Simulation summary

compound; space group; system; method; remark; result
breaking of the Si-N bond by H2PO4⁻(aq) in SiN_x modeled as the cluster Si(NH2)2F-NHSiH3; -; associative attack at 1 molar etchant, with 3 more water molecules included explicitly; LC-ωPBE-D3(BJ)/SMD//B3LYP-D4; "this method missed its lab check; the change with temperature is unreliable; probably overstates the barrier, as another protonated group would leave first; rough, as its top isn't a saddle; B3LYP-D4 and ωB97M-V disagree, so the saddle may be misplaced; ωB97M-V's Si-N barriers are far below those from measured etch rates"; "log10 of the Eyring rate constant per bond (s⁻¹) at 80 °C and 1 M etchant 2.2; log10 of the Eyring rate constant per bond (s⁻¹) at 160 °C and 1 M etchant 4.4"
CH3CH2OH adsorbed on Ru(0001) precovered with 2.9 CH2CHCH2 per nm²; -; 1.02 nm² cell; RPBE//rev-vdW-DF2; "the same calculation in rev-vdW-DF2 missed its lab check on clean surfaces; it binds differently on the clean surface"; change in E_ads with respect to the pristine surface (positive = less strongly bound) 0.35 eV
the reaction Ru(C6H6)(chd)* → Ru(cyclo[CCHCHCHCHCH])(chd)* + H* on Al-terminated RuAl(100) precovered with 14.9 Al per nm²; -; 1.61 nm² cell, chd: 1,3-cyclohexadiene; rev-vdW-DF2; the layer is metastable; "TS C···H distance (bond cleavage) 1.52 Å; ν‡ (magnitude of the imaginary frequency, fixed slab) 1060 1/cm; q_Bader(ads) at the TS -1.11 e; ZPE correction to Ea,fwd -0.18 eV"
grain boundary diffusion of Pd along the Σ5 (310)[001] symmetric tilt grain boundary in fcc Rh; -; -; r2SCAN; "this method missed its lab check; may depend on the cell's width"; "Em(Pd_i) along [001], interstitial or interstitialcy 0.62 eV; Em(Pd_i) along [1-30], interstitial or interstitialcy 0.69 eV"
oxygen vacancy (V_O) close to the interface of indium-terminated InP(001) with HfO2; -; 1.2 Å into the amorphous HfO2 from interface 1, the upper cation-terminated (001) face of InP against HfO2, at a site bonded to 2 Hf + 1 In; HSE06; one site in one model; "net spin magnetic moment in charge state +2 0.00 Bohr magnetons; shortest distance between neighboring atoms across the vacancy, In-Hf, charge state +2 3.61 Å"
Ga-Zn-O in the amorphous phase (Ga:Zn at. ratio 1:5); -; "O atom (bonded to 4 Zn; 3.97 Å from the defect) at an O vacancy (charge 0; the missing O was bonded to 4 Zn; nearest metals Zn at 1.3 Å, Zn at 1.7 Å, Zn at 1.8 Å, Zn at 2.9 Å and Zn at 3.5 Å)"; LAK on r²SCAN geometries; "such values missed their lab check; a learned potential made the glass"; C_Q(¹⁷O) -2.35 MHz
interstitial Ga near a-SiO2 on a-InGaZnO4, model 2; -; site in a-SiO2 at 2.3 Å from interface no. 2, coordinated by 4 O in the +3 state and by 1 O in the +1 state; r2SCAN; "one site in one model; shallow levels aren't counted; its depth differs with its charge"; "equilibrium charge state for EF = E_VBM of a-InGaZnO4 3 e; stable defect charge for the Fermi level at the bottom of the conduction band of amorphous InGaZnO4 1 e"
θ-aluminium oxide; -; nearest-neighbor H_i–Hf_Al pair, charge 0, Cs symmetry, local vibrational mode: the 3rd highest of 3; r2SCAN; -; fractional contribution of the defect's hydrogen atom to the kinetic energy of the mode 0.97
bare buckled-dimer Si(100)-p(2×2) + Br (13.5 nm⁻²); -; recoil ejection of Br from the surface, 5.369 eV Br recoil perpendicular to and away from the surface, outermost site, 1 Br–Si surface bond, cell area 1.18 nm², 0 K, one run; r²SCAN molecular dynamics; -; "upward displacement of the Br atom at 15.6 fs 0.54 Å; upward displacement of the Br atom at 33.2 fs 1.07 Å; upward displacement of the Br atom at 50.58 fs 1.51 Å; upward displacement of the Br atom at 78.3 fs 2.06 Å; upward displacement of the Br atom at 110.1 fs 2.52 Å; upward displacement of the Br atom at 157.79 fs 3.02 Å"
step AlI3* + CuI* → AlI4* + Cu* on the η2-CuAl(001) surface terminated by Al/Cu (setting b < c < a); -; -; harmonic transition-state theory on RPBE//rev-vdW-DF2; "only an estimate, as no saddle converged; further bonds break past the saddle"; "log10 of the forward rate constant in s⁻¹ at 200 °C, per site at unit coverages -0.1; log10 of the forward rate constant in s⁻¹ at 300 °C, per site at unit coverages 2.1; log10 of the forward rate constant in s⁻¹ at 400 °C, per site at unit coverages 3.7; log₁₀(k_−1/s⁻¹), reverse step, per site with θ = 1 for each reacting adsorbate, T = 300 °C 7.8"
In-Zn-O in the amorphous phase (In:Zn at. ratio 1:2); -; "Zn atom (bonded to 4 O; 3.99 Å from the defect) at an O vacancy with one H 2.6 Å away (charge -1; as H on metal; the missing O was bonded to 2 In and 1 Zn; the metals nearest to the vacant site are Zn at 1.7 Å, In at 1.7 Å, In at 1.9 Å, In at 3.2 Å and Zn at 3.7 Å)"; HSE06 on r²SCAN geometries; "such values missed their lab check; a learned potential made the glass; metals trap two of the electrons, and in HSE06 such forms are almost never as stable as charge +1"; zinc-67 quadrupolar coupling C_Q 18.5 MHz
amorphous In-Ga-Zn-O (In:Ga:Zn = 3:1:1); -; "In atom (bonded to 6 O; 3.72 Å from the defect) at an O vacancy holding one H (charge +1; as H on metal; the missing O was bonded to 4 In; nearest metals In at 2.1 Å, In at 2.3 Å, In at 2.3 Å, In at 2.5 Å and In at 3.1 Å)"; r2SCAN; "not checked against measurements; a learned potential made the glass; without the cell's charged background, about 0.2 eV higher per unit of positive charge; with the core hole its sign may differ"; "In 1s XPS binding energy shift (initial-state approximation) referenced to the mean of all In sites in the defect-free film -0.25 eV; initial-state contribution to the In 1s binding energy shift, referenced to the same atom with no defect present 0.11 eV"
reaction SiF* → F* + Si* on Si-terminated tetragonal WSi2(112) precovered with 16.9 Si per nm²; -; A = 1.24 nm²; RPBE//rev-vdW-DF2; "the layer has a lower arrangement that the search missed; the surface itself rearranges; counts from the reactant's rearranged layer"; transition-state destabilization relative to the clean surface, both energies referenced to the gas (positive = less stable) 0.15 eV
monoclinic HfO2; P21/c; C on O's site next to Zr on Hf's site, charge +3, spin 1/2, on the O site with 3 Hf at a mean 2.08 Å, about C1 symmetry, nucleus: Zr with 6 O at 2.01 to 2.22 Å and 1 C at 2.63 Å, part of the defect, 2.63 Å from the atom with the most spin; r²SCAN on HSE06 geometries; -; "⁹¹Zr nuclear quadrupole coupling constant (NQCC) 48.8 MHz; spin density integrated over the atom's Voronoi cell 0.006 electrons"
amorphous In-Ga-Zn-O (In:Ga:Zn = 10:1:1); -; O atom (neighbours Ga at 1.84 Å (which has 4 O), Zn at 2.07 Å (5 O), In at 2.14 Å (5 O)), melt-quench model no. 5, without defects, 1 eV smearing, energy calibration from the experimental ZnO peak position; LAK with a full core hole on r²SCAN geometries; "not checked against measurements; a learned potential made the glass"; "O K-edge XAS peak cross-section (1st of 3 peaks) 1.14 Mb; σ_abs at O K-edge peak 2 of 3 0.86 Mb; photoabsorption cross-section σ at the 3rd of 3 O K-edge peaks 0.44 Mb"
alpha-quartz silicon dioxide; P3221, No. 154; nearest-neighbor H_i–S_O pair, spin-polarized, total moment 0 μB at charge state +1 and 1 μB at charge state 0, not the lowest-energy structure but a metastable one at charge state 0; HISS; "one charge is never the lowest (negative U); this method missed its lab check"; "trap level Et − Ev (+/0) 6.59 eV; donor ionization energy (+/0) 2.38 eV"
bare Cu(100); -; "surface Cu atom (bonded to 8 Cu, and to Zn of the adsorbate; level with the adsorbate-free surface's top heavy atom; one of 4 alike) beside the adsorbed product of the step ZnEt2 → ZnEt* + Et*, coverage 0.99 per nm²"; r²SCAN ΔSCF on r²SCAN+rVV10 geometries; "its lab check passed, but had no case like this; the product may have lower forms"; "BE(Cu 2p3/2) relative to the Fermi edge with single-line experimental calibration 932.64 eV; binding energy offset of the copper 2p3/2 photoemission peak from the substrate's own peak -0.16 eV; initial-state contribution to the Cu 2p3/2 core-level shift relative to the substrate peak -0.32 eV; Cu 2p3/2 XPS shift due to final-state effects, measured from the substrate's own peak 0.16 eV"
amorphous InGaZnO4 (cooled at 270 K/ps); -; "O atom (bonded to 1 In, 1 Ga and 1 Zn; 2.98 Å from the defect) at interstitial H (charge +1; as a hydroxyl; nearest metals Zn at 2.6 Å, In at 2.6 Å, In at 2.7 Å, Zn at 2.9 Å and Ga at 3.2 Å)"; r2SCAN; "not checked against measurements; a learned potential made the glass; includes a lasting rearrangement of the glass; without the cell's charged background, about 0.2 eV higher per unit of positive charge; with the core hole its sign may differ"; "O 1s XPS binding energy shift (initial-state approximation) referenced to the mean of all O sites in the defect-free film -0.09 eV; initial-state contribution to the O 1s binding energy shift, referenced to the same atom with no defect present -0.06 eV"
H2O* → OH* + H* on Ir(211) precovered with 14.6 F/nm²; -; A = 1.09 nm²; RPBE//rev-vdW-DF2; "not checked against measurements; the layer rearranges into a lower form than its reference; the layer rearranges into a higher form than its reference, and a lower one may exist; the layer has a lower arrangement that the search missed"; reaction energy for separately adsorbed reactants and products 2.32 eV
the reaction SiCl4* → SiCl3* + Cl* on Si-terminated MnP-type RhSi(011) (axes b < a < c) precovered with 20.2 Rh per nm²; -; 1.58 nm² cell; r²SCAN+rVV10//rev-vdW-DF2; "the same calculation in rev-vdW-DF2 missed its lab check on clean surfaces' barriers; the saddle is mainly another motion than the bond's breaking; it binds differently on the clean surface"; transition-state destabilization relative to the clean surface, both energies referenced to the gas (positive = less stable) -1.43 eV
m-WO3(001), clean surface; -; "etch step *W + *OH + HCl(g) → *W-Cl + H2O(g) (HCl turning OH into H2O; once the site has reacted with 1 HCl), cell area 1.08 nm²"; RPBE//r²SCAN+rVV10; "not checked against measurements; other bonds change too"; energy of reaction at the most favorable site found, from isolated reactants to desorbed products 0.34 eV
wurtzite AlN; P63mc; Be on Al's site next to a vacancy of Al, charge -1, spin 3/2, about Cs symmetry, nucleus: N with 1 Be at 1.76 Å and 2 Al at 1.87 Å, with the most spin; PBEsol on HSE06 geometries; "a state with opposed spins is lower; the ground state is unsure"; "isotropic ¹⁴N hfcc 6.22 MHz; axial part b of the ¹⁴N hyperfine interaction (A∥ = a_iso + 2b) 10.4 MHz; ¹⁴N nuclear quadrupole coupling constant 4.59 MHz; spin density integrated over the atom's Voronoi cell 0.705 electrons"
antipolar orthorhombic (Pbca) ZrO2 with N on 3.12% of the anion sites and H on 3.12% of the anion sites; -; stress-free, Zr32O60N2H2 cell; r2SCAN; not checked against measurements; "min(apc, bpc, cpc) 5.049 Å; second-longest pseudocubic lattice parameter 5.114 Å; long-axis lattice parameter of the pseudocubic cell 5.265 Å"
the gas-phase protolysis MoHCp(CO)3 + N2H4 → Mo(NH2NH)Cp(CO)3 + H2; -; -; ωB97X-D3(BJ); -; "d(Mo-H) for the reacting bond of reactant 1 1.70 Å; MBO of the reacting Mo–H bond in reactant 1 0.72; Mo partial charge in the first reactant (Hirshfeld scheme) 0.30 e; bond distance d(H–N) (reactant 2, reacting bond) 1.02 Å; MBO of the reacting H–N bond in reactant 2 0.99"
sinoite (disilicon dinitride oxide); -; Ag_i, most stable configuration on the diffusion path; HSE06; not checked against measurements; "V_rel (q = +1, EF = VBM) 1.4 Å³; relaxation volume ΔV_rel of the +1 charge state, Fermi energy at the conduction band edge 10.7 Å³"
Al(CH3CH(CH2)CH3)3 adsorbed on Al/Ni-terminated NiAl(110) precovered with 1.2 acac per nm²; -; 1.64 nm² cell, acac: acetylacetonate; r²SCAN+rVV10//rev-vdW-DF2; the same calculation in rev-vdW-DF2 missed its lab check on clean surfaces; adsorption energy E_ads (negative = bound) -1.49 eV
zinc-blende cadmium(II) telluride; -; Ag_Cd, spin state with total moment 1 μB for defect charge 0 and 0 μB for defect charge -1; DD-r²SCAN; -; "ΔQ (0/-1) 2.37 amu^½ Å; max. atomic displacement, 0/-1 0.06 Å"
In-Zn-O in the amorphous phase (In:Zn at. ratio 5:1); -; "H atom (of a hydroxyl; nearest O at 1.018 and 1.55 Å; its O has In at 2.10 Å (which has 5 O), In at 2.23 Å (5 O), In at 2.36 Å (6 O)) at an O vacancy holding two H (charge +2; as one H on metal and a hydroxyl; the missing O was bonded to 2 In and 1 Zn; nearest metals Zn at 1.9 Å, In at 2.3 Å, In at 2.5 Å, Zn at 2.7 Å and In at 3.4 Å)"; HSE06 on r²SCAN geometries; "such values missed their lab check, which had only other elements; a learned potential made the glass"; "NQCC C_Q for ²H 0.153 MHz; quadrupolar asymmetry parameter ηQ 0.08"
Si(CH3)3(OC(CH3)(CHC(CH3)(O)))* → acac* + Si(CH3)3* on Pt(111); -; acac: acetylacetonate; harmonic transition-state theory on r²SCAN+rVV10//rev-vdW-DF2; the same calculation in rev-vdW-DF2 missed its lab check on barriers; "base-10 logarithm of the forward reaction rate constant in s⁻¹ at 200 °C -1.2; base-10 logarithm of the forward reaction rate constant in s⁻¹ at 300 °C 1.0; base-10 logarithm of the forward reaction rate constant in s⁻¹ at 400 °C 2.6; log₁₀(k_−1/s⁻¹), reverse step, per site with θ = 1 for each reacting adsorbate, T = 300 °C 0.1; base-10 logarithm of the reactive sticking coefficient at 300 °C 0.0"
wurtzite gallium(III) nitride; P63mc, No. 186; nearest-neighbor F_i–Sc_Ga pair, charge 0, spin 1/2, about Cs symmetry, nucleus: Sc with 1 F at 1.94 Å and 4 N at 2.04 to 2.46 Å, part of the defect, 3.12 Å from the atom with the most spin; DD-PBE0 on HSE06 geometries; "not checked against measurements; this charge is never the stable one"; nuclear quadrupole coupling constant of ⁴⁵Sc -51.4 MHz
gaseous IrH(CH3O)(acac)(cod); -; acac: acetylacetonate, cod: 1,5-cyclooctadiene; ωB97X-D3(BJ); a species has a lower, rearranged form; dipole moment μ 2.96 D
ruthenium monosilicide; Pm-3m, No. 221; pure shear stress on the (123) plane in the [-1-11] direction; r2SCAN; -; "length of the most stretched Ru–Ru bond at 0% shear strain 2.913 Å; length of the most stretched Ru–Ru bond at 1.4% shear strain 2.926 Å; length of the most stretched Ru–Ru bond at 3.5% shear strain 2.948 Å; length of the most stretched Ru–Ru bond at 7% shear strain 2.991 Å; length of the most stretched Ru–Ru bond at 10.5% shear strain 3.042 Å; length of the most stretched Ru–Ru bond at 14% shear strain 3.099 Å"